{"compound": "KRbSe₅", "space_group": "#8", "system": "neutral rubidium self-interstitial, 28-atom supercell, elemental reference states", "method": "HSE06", "remark": "doubtful: it includes the strain energy of another functional's geometry", "formation energy [eV]": -0.12}
{"compound": "Cr₂NbSe₆", "space_group": "#12", "system": "free-standing 2D crystal, layer count 1", "method": "r2SCAN+rVV10", "formation energy [eV per atom]": -0.70}
{"compound": "2H-niobium(IV) telluride", "system": "free-standing 2D crystal, 2 ML", "method": "LDA", "density of states within about 0.2 eV of the Fermi level [states/eV per atom]": 0.956}
{"compound": "ScVO4", "space_group": "Cmcm", "method": "HSE06+BSE", "binding energy of the lowest direct exciton [eV]": 0.963, "energy of the lowest bright exciton [eV]": 3.900, "onset of strong absorption (10 per μm) [eV]": 3.814, "reflectance at 589 nm [%]": 13.73, "refractive index at 589 nm": 2.177}
{"compound": "AuCu3-type uranium trialuminide", "method": "HSEsol", "remark": "not the ground state", "theoretical band gap [eV]": 0.00, "expt.": "band gap 0 eV (a metal, no gap)"}
{"compound": "In4Ga3P3Sb4", "space_group": "P1", "system": "Mg substituting for In (site 2 of 4), 1 in 8", "method": "HSE06", "remark": "doubtful: it includes the strain energy of another functional's geometry", "substitution energy [eV]": 0.32}
{"compound": "LaOH", "space_group": "#216", "system": "neutral lithium at an interstitial site, 24-atom supercell, elemental reference states", "method": "r2SCAN", "formation energy [eV]": 1.52}
{"compound": "K2NiF4-type calcium orthosilicate", "system": "magnesium substitutional on calcium, 1 out of 10", "method": "rSCAN", "remark": "doubtful: it includes the strain energy of another functional's geometry", "substitution energy [eV]": 1.96}
{"compound": "SiO₂ (silicon(IV) oxide)", "space_group": "#12", "system": "iron substitutional on silicon (site 1 of 3), 1 out of 12", "method": "r2SCAN", "net spin moment of the cell [μB]": 4, "largest spin moment on one atom [μB]": 3.096}
{"compound": "CdNa₂Br₂Cl₂", "space_group": "#65", "method": "vdW-DF-C09", "bulk modulus [GPa]": 20}
{"compound": "BiRhMg₂O₆", "space_group": "#146", "system": "neutral bismuth self-interstitial, supercell of 40 atoms", "method": "r2SCAN", "largest shift of a host atom [Å]": 2.039}
{"compound": "KBS₂ (potassium metathioborate)", "space_group": "#167", "system": "(112̄0)-oriented surface, 7.8 Å thick layer", "method": "HSE12s", "remark": "doubtful: it includes the strain energy of another functional's geometry", "surface energy [J/m²]": 0.22}
{"compound": "SnHgAg₂S₂Se₂", "space_group": "#42", "method": "r2SCAN+rVV10", "formation energy [eV per atom]": -0.30}
{"compound": "InRhZrMg", "space_group": "#216", "system": "neutral magnesium-on-zirconium antisite defect, 32-atom supercell, elemental reference states", "method": "SCAN+rVV10", "remark": "doubtful: it includes the strain energy of another functional's geometry", "formation energy [eV]": 1.55}
{"compound": "WMoTi₄Se₂Te₁₀", "space_group": "#8", "method": "optPBE-vdW", "density of states within about 0.4 eV of the Fermi level [states/eV per atom]": 0.782}
{"compound": "Sn₂PbK₂Se₄", "space_group": "#12", "method": "HSE06", "formation energy [eV per atom]": -0.77}